| formula | case | functional | remark | Q_Bader of Si (ground state) [e] | q_Bader(Si) with the core hole (hole charge included) [e] |
|---|---|---|---|---|---|
| dehydrated a-SiO2 (strained, exposed Si sites, 1.4 free OH nm⁻²) | surface Si atom (bonded to 3 O, and to C of the adsorbate; 1.2 Å below the adsorbate-free surface's top heavy atom) beside reacted C2H4 (inserted into a surface Si-O bond), coverage 0.69 per nm² | r2SCAN on r2SCAN+rVV10 geometries | one small patch, and a learned potential made the glass; the surface is metastable, as it has a lower form; other products may be lower | 3.10 | 2.92 |